DFT results

- P-3m1 HfS₂ doped with 1.7×10^21 cm^-3 Ta on Hf sites (11.1% substitution), ordered uncharged dopants in a bulk layered crystal, r2SCAN+rVV10-optimized lattice of the undoped material, spin-orbit effects ignored: r2SCAN on r2SCAN+rVV10 geometries (remark: not checked against measurements) centroid of the majority-spin Ta d resonance in the conduction band, measured from the valence band maximum 1.46 eV, lower edge of the majority-spin Ta d band in the conduction band relative to the VBM 1.11 eV, upper band edge of the majority-channel Ta d states in the conduction band relative to the VBM 1.77 eV, electron filling of the spin-majority Ta d-derived level in the conduction band 28 %, localization on Ta of the majority-spin Ta d level in the CB 48 %
- HfS₂ (P-3m1) with 4.17% of the Hf sites occupied by Ta (6.2×10²⁰ cm⁻³), bulk layered crystal, periodic neutral dopants, undoped r2SCAN+rVV10 lattice, site symmetry -3m, no SOC: LAK on r2SCAN+rVV10 geometries (remark: not checked against measurements; another form is close in energy, and other methods may prefer it) centroid of the majority-spin Ta d resonance in the conduction band, measured from the valence band maximum 1.75 eV, lower edge of the majority-spin Ta d band in the conduction band relative to the VBM 1.65 eV, upper band edge of the majority-channel Ta d states in the conduction band relative to the VBM 1.81 eV, electron filling of the spin-majority Ta d-derived level in the conduction band 0.0 %, localization on Ta of the majority-spin Ta d level in the CB 35 %